First-principles data

TiS5 in Cmcm, mobile holes (h⁺)
functional: r2SCAN with spin–orbit coupling
remark: The undoped crystal's own electrons and holes change the coefficient by 10 μV/K or more up to 10¹⁹ per cm³ at 300 K, up to 10¹⁹ at 600 K and up to 10²⁰ at 900 K, and the second set's often at heavier doping and lower temperature too. Those values, of which some even have their sign reversed, hang on the gap, and on giving electrons and holes the same relaxation time. r2SCAN usually makes a gap too narrow. HSE06 gives these bands a gap of 0.06 eV
Seebeck coefficient at 600 K (doping 1e+18 per cm³): -9 μV/K
Seebeck coefficient at 600 K (doping 1e+19 per cm³): 29 μV/K
Seebeck coefficient at 600 K (doping 1e+20 per cm³): 75 μV/K

Ca5As3F in I4/mcm, mobile holes (h⁺)
functional: r2SCAN with spin–orbit coupling
Seebeck coefficient at 600 K (doping 1e+18 per cm³): 538 μV/K
Seebeck coefficient at 600 K (doping 1e+19 per cm³): 344 μV/K
Seebeck coefficient at 600 K (doping 1e+20 per cm³): 181 μV/K
Seebeck coefficient at 600 K (doping 1e+21 per cm³): 67 μV/K

pentasodium triphosphate (Na5P3O10) in C2/c, mobile holes (h⁺)
functional: HSE06 with spin–orbit coupling
remark: The holes are so heavy that they may hop rather than move in bands, which the calculation assumes
Seebeck coefficient at 600 K (doping 1e+18 per cm³): 841 μV/K
Seebeck coefficient at 600 K (doping 1e+19 per cm³): 642 μV/K
Seebeck coefficient at 600 K (doping 1e+20 per cm³): 444 μV/K
Seebeck coefficient at 600 K (doping 1e+21 per cm³): 242 μV/K

monoclinic RbH2PO4 in P21/m, electrons
functional: r2SCAN with spin–orbit coupling
Seebeck coefficient at 600 K (doping 1e+18 per cm³): -493 μV/K
Seebeck coefficient at 600 K (doping 1e+19 per cm³): -298 μV/K
Seebeck coefficient at 600 K (doping 1e+20 per cm³): -123 μV/K

Zn2BeO3 in Imm2, holes
functional: HSE06 with spin–orbit coupling
Seebeck coefficient at 600 K (doping 1e+18 per cm³): 687 μV/K
Seebeck coefficient at 600 K (doping 1e+19 per cm³): 489 μV/K
Seebeck coefficient at 600 K (doping 1e+20 per cm³): 295 μV/K
Seebeck coefficient at 600 K (doping 1e+21 per cm³): 130 μV/K

SnSi2O6 in C2/c, mobile holes (h⁺)
functional: r2SCAN with spin–orbit coupling
Seebeck coefficient at 600 K (doping 1e+18 per cm³): 812 μV/K
Seebeck coefficient at 600 K (doping 1e+19 per cm³): 614 μV/K
Seebeck coefficient at 600 K (doping 1e+20 per cm³): 415 μV/K
Seebeck coefficient at 600 K (doping 1e+21 per cm³): 218 μV/K

In2Ag2Te3S in C2, mobile holes (h⁺)
functional: HSE06 with spin–orbit coupling
Seebeck coefficient at 600 K (doping 1e+18 per cm³): 556 μV/K
Seebeck coefficient at 600 K (doping 1e+19 per cm³): 362 μV/K
Seebeck coefficient at 600 K (doping 1e+20 per cm³): 193 μV/K
Seebeck coefficient at 600 K (doping 1e+21 per cm³): 76 μV/K

KZnPO4 in Pna21, holes
functional: r2SCAN with spin–orbit coupling
remark: The holes are so heavy that they may hop rather than move in bands, which the calculation assumes
Seebeck coefficient at 600 K (doping 1e+18 per cm³): 850 μV/K
Seebeck coefficient at 600 K (doping 1e+19 per cm³): 651 μV/K
Seebeck coefficient at 600 K (doping 1e+20 per cm³): 453 μV/K
Seebeck coefficient at 600 K (doping 1e+21 per cm³): 256 μV/K

scheelite-type zirconium orthogermanate, mobile holes (h⁺)
functional: HSE06 with spin–orbit coupling
Seebeck coefficient at 600 K (doping 1e+18 per cm³): 836 μV/K
Seebeck coefficient at 600 K (doping 1e+19 per cm³): 638 μV/K
Seebeck coefficient at 600 K (doping 1e+20 per cm³): 440 μV/K
Seebeck coefficient at 600 K (doping 1e+21 per cm³): 245 μV/K

LiN3·H2O in P6_3/mcm, mobile holes (h⁺)
functional: r2SCAN with spin–orbit coupling
Seebeck coefficient at 600 K (doping 1e+18 per cm³): 685 μV/K
Seebeck coefficient at 600 K (doping 1e+19 per cm³): 487 μV/K
Seebeck coefficient at 600 K (doping 1e+20 per cm³): 291 μV/K
Seebeck coefficient at 600 K (doping 1e+21 per cm³): 118 μV/K

calcium selenite (CaSeO3) in P2_1/c, n-type carriers
functional: r2SCAN with spin–orbit coupling
Seebeck coefficient at 600 K (doping 1e+18 per cm³): -685 μV/K
Seebeck coefficient at 600 K (doping 1e+19 per cm³): -486 μV/K
Seebeck coefficient at 600 K (doping 1e+20 per cm³): -291 μV/K
Seebeck coefficient at 600 K (doping 1e+21 per cm³): -121 μV/K

ditin trioxide (Sn2O3) in R-3, n-type carriers
functional: r2SCAN with spin–orbit coupling
Seebeck coefficient at 600 K (doping 1e+18 per cm³): -763 μV/K
Seebeck coefficient at 600 K (doping 1e+19 per cm³): -565 μV/K
Seebeck coefficient at 600 K (doping 1e+20 per cm³): -367 μV/K
Seebeck coefficient at 600 K (doping 1e+21 per cm³): -171 μV/K

Na2PtF6 in P321, electrons
functional: HSE06 with spin–orbit coupling
remark: The electrons are so heavy that they may hop rather than move in bands, which the calculation assumes
Seebeck coefficient at 600 K (doping 1e+18 per cm³): -875 μV/K
Seebeck coefficient at 600 K (doping 1e+19 per cm³): -676 μV/K
Seebeck coefficient at 600 K (doping 1e+20 per cm³): -478 μV/K
Seebeck coefficient at 600 K (doping 1e+21 per cm³): -277 μV/K

Sn3GeO5 in P2_1, n-type carriers
functional: r2SCAN with spin–orbit coupling
Seebeck coefficient at 600 K (doping 1e+18 per cm³): -635 μV/K
Seebeck coefficient at 600 K (doping 1e+19 per cm³): -438 μV/K
Seebeck coefficient at 600 K (doping 1e+20 per cm³): -247 μV/K
Seebeck coefficient at 600 K (doping 1e+21 per cm³): -100 μV/K

gamma-zinc(II) chloride, mobile holes (h⁺)
functional: HSE06 with spin–orbit coupling
Seebeck coefficient at 600 K (doping 1e+18 per cm³): 787 μV/K
Seebeck coefficient at 600 K (doping 1e+19 per cm³): 589 μV/K
Seebeck coefficient at 600 K (doping 1e+20 per cm³): 392 μV/K
Seebeck coefficient at 600 K (doping 1e+21 per cm³): 210 μV/K

Zr3GeO8 in I-42m, mobile holes (h⁺)
functional: HSE06 with spin–orbit coupling
Seebeck coefficient at 600 K (doping 1e+18 per cm³): 805 μV/K
Seebeck coefficient at 600 K (doping 1e+19 per cm³): 607 μV/K
Seebeck coefficient at 600 K (doping 1e+20 per cm³): 410 μV/K
Seebeck coefficient at 600 K (doping 1e+21 per cm³): 224 μV/K

IrSbAs in P21/c, electrons
functional: HSE06 with spin–orbit coupling
Seebeck coefficient at 600 K (doping 1e+18 per cm³): -705 μV/K
Seebeck coefficient at 600 K (doping 1e+19 per cm³): -508 μV/K
Seebeck coefficient at 600 K (doping 1e+20 per cm³): -322 μV/K
Seebeck coefficient at 600 K (doping 1e+21 per cm³): -159 μV/K

BiAgYb in P6_3mc, n-type carriers
functional: r2SCAN with spin–orbit coupling
remark: The undoped crystal's own electrons and holes change the coefficient by 10 μV/K or more up to 10²¹ per cm³ at 300 K, up to 10²¹ at 600 K and up to 10²¹ at 900 K, and the second set's often at heavier doping and lower temperature too. Those values hang on the overlap, and on giving electrons and holes the same relaxation time. r2SCAN can close a real gap
Seebeck coefficient at 600 K (doping 1e+18 per cm³): -77 μV/K
Seebeck coefficient at 600 K (doping 1e+19 per cm³): -77 μV/K
Seebeck coefficient at 600 K (doping 1e+20 per cm³): -76 μV/K
Seebeck coefficient at 600 K (doping 1e+21 per cm³): -68 μV/K

Mg3N2 in Ia-3, electrons
functional: r2SCAN with spin–orbit coupling
Seebeck coefficient at 600 K (doping 1e+18 per cm³): -388 μV/K
Seebeck coefficient at 600 K (doping 1e+19 per cm³): -199 μV/K
Seebeck coefficient at 600 K (doping 1e+20 per cm³): -65 μV/K

ZnSeO3·H2O in P21/c, holes
functional: r2SCAN with spin–orbit coupling
Seebeck coefficient at 600 K (doping 1e+18 per cm³): 792 μV/K
Seebeck coefficient at 600 K (doping 1e+19 per cm³): 594 μV/K
Seebeck coefficient at 600 K (doping 1e+20 per cm³): 396 μV/K
Seebeck coefficient at 600 K (doping 1e+21 per cm³): 200 μV/K

InSb2S4Cl in C2/m, n-type carriers
functional: HSE06 with spin–orbit coupling
Seebeck coefficient at 600 K (doping 1e+18 per cm³): -582 μV/K
Seebeck coefficient at 600 K (doping 1e+19 per cm³): -383 μV/K
Seebeck coefficient at 600 K (doping 1e+20 per cm³): -185 μV/K
Seebeck coefficient at 600 K (doping 1e+21 per cm³): -36 μV/K

dicesium sodium yttrium hexachloride (Cs2NaYCl6) in Fm-3m, n-type carriers
functional: HSE06 with spin–orbit coupling
Seebeck coefficient at 600 K (doping 1e+18 per cm³): -746 μV/K
Seebeck coefficient at 600 K (doping 1e+19 per cm³): -548 μV/K
Seebeck coefficient at 600 K (doping 1e+20 per cm³): -351 μV/K
Seebeck coefficient at 600 K (doping 1e+21 per cm³): -165 μV/K

V2Nb2SrO11 in Cm, n-type carriers
functional: r2SCAN with spin–orbit coupling
Seebeck coefficient at 600 K (doping 1e+18 per cm³): -683 μV/K
Seebeck coefficient at 600 K (doping 1e+19 per cm³): -485 μV/K
Seebeck coefficient at 600 K (doping 1e+20 per cm³): -297 μV/K
Seebeck coefficient at 600 K (doping 1e+21 per cm³): -150 μV/K

Al(SO4)F in C2/c, electrons
functional: HSE06 with spin–orbit coupling
Seebeck coefficient at 600 K (doping 1e+18 per cm³): -500 μV/K
Seebeck coefficient at 600 K (doping 1e+19 per cm³): -304 μV/K
Seebeck coefficient at 600 K (doping 1e+20 per cm³): -129 μV/K